NiAs-type IrSn (+1.5% (11-20) biaxial strain) was studied in DFT (r2SCAN), where its lattice strain perpendicular to the (11-20) planes equals -2.015 %.

Within DFT (r2SCAN), Ge8PbSn3 [P3m1] (-2.25% (11-20) biaxial strain) is found to have a lattice strain perpendicular to the (11-20) planes of 1.240 %.

ordered Cd0.4Zn0.6S0.2Se0.8 [R3m] (-1.5% (11-20) biaxial strain) was studied in hybrid DFT (HSE06), where its lattice strain perpendicular to the (11-20) planes equals 1.319 %.

Within DFT (r2SCAN), Bi-I (+0.8% (11-20) biaxial strain) is found to have a lattice strain perpendicular to the (11-20) planes of -0.540 %.

Within DFT (r2SCAN), BaSi2 [P6/mmm] (-1% (11-20) biaxial strain) is found to have a lattice strain perpendicular to the (11-20) planes of 1.554 %.

hexagonal CW [P-6m2] (+1.5% (11-20) biaxial strain) was studied in DFT (r2SCAN), where its lattice strain perpendicular to the (11-20) planes equals -0.782 %.